DFT results

Ba₇Nb₂O₁₂ [R32, no. 155] was studied in r2SCAN, where its density equals 5.85 g/cm³, its energy above competing phases equals 23 meV/atom and its cohesive energy equals 5.93 eV/atom. Within r2SCAN+rVV10, Pd₂Pt₅Bi [I4/mmm, no. 139] is found to have a density of 18.12 g/cm³, a cohesive energy of 5.33 eV/atom and a states at Fermi level of 0.901 per eV per atom. Cs2Hf2Te5 [C2/m] was studied in HSE06, where its calculated least direct gap equals 0.68 eV and its calculated band gap with spin-orbit coupling equals 0.40 eV. Within r2SCAN, NaSr₂YRu₄Si₄ [P4/mmm, no. 123] is found to have a shear modulus of 36 GPa and a Young's modulus of 85 GPa. BaCuSi [P2₁3, no. 198] was studied in PBEsol, where its density equals 5.46 g/cm³ and its states at Fermi level equals 0.48 per eV per atom. Ba₄PdPt₃Si₄ [P6̄m2, no. 187] was studied in r2SCAN, where its net moment equals 0.00 μB/atom. Within r2SCAN, a KNa₃Al₄Te₆(101̄) slab [C2/m, no. 12] is found to have a surface energy of 0.31 J/m2. CuCd2GaS4 [I-42m] was studied in r2SCAN, where its density equals 4.64 g/cm³, its energy above competing phases equals 26 meV/atom and its cohesive energy equals 3.31 eV/atom. Within r2SCAN+rVV10, Sc₂VTe₃ [P6₃/mcm, no. 193] is found to have an energy of formation of -1.09 eV/atom. Within r2SCAN+rVV10, RaO₂ [I4/mmm, no. 139] is found to have an energy of formation of -2.05 eV/atom. CsRbBa₂Hf₂Ta₂O₁₂ [Cmcm, no. 63] was studied in r2SCAN, where its energy of formation equals -3.22 eV/atom. a TlF₃·H₂O(201̄) slab [Cm, no. 8] was studied in r2SCAN+rVV10, where its surface energy equals 0.43 J/m2.